{"compound": "Ca5Mg4Al", "space_group": "P4/mmm, No. 123", "method": "r2SCAN", "density of states within about 0.4 eV of the Fermi level [states/eV per atom]": 0.698}
{"compound": "Ba2LaTaO6", "space_group": "R-3, No. 148", "system": "Sc atom occupying a Ta lattice site (Sc_Ta), 1 in 4", "method": "HSE06", "remark": "doubtful: it includes the strain energy of another functional's geometry", "substitution energy [eV]": 5.67}
{"compound": "TaNb2Rh3", "space_group": "P4/mmm", "system": "neutral Ta-on-Nb antisite, 24-atom cell", "method": "SCAN+rVV10", "density of states within about 0.4 eV of the Fermi level [states/eV per atom]": 0.768}
{"compound": "Pd3AgZn", "space_group": "C2/m", "system": "Au substituting for Ag, 1 in 6", "method": "r2SCAN+D3(BJ)+SOC", "density of states within about 0.4 eV of the Fermi level [states/eV per atom]": 0.401}
{"compound": "Ti2WCu4Al", "space_group": "P21/m, No. 11", "method": "PBEsol", "volume [Å³/atom]": 13.6}
{"compound": "Rb3BiF6", "space_group": "R3, No. 146", "system": "neutral Rb vacancy (V_Rb) (site 1 of 3), 30-atom cell, from the pure elements", "method": "WC", "remark": "doubtful: it includes the strain energy of another functional's geometry", "defect formation energy [eV]": 5.27}
{"compound": "AgCu3(001)", "space_group": "Imma, No. 74", "system": "14.8 Å film", "method": "optPBE-vdW", "remark": "doubtful", "density of states within about 0.2 eV of the Fermi level [states/eV per atom]": 0.296}
{"compound": "Ba3ZnInGe2", "space_group": "C2/c, No. 15", "method": "SOGGA", "computed band gap [eV]": 0.00}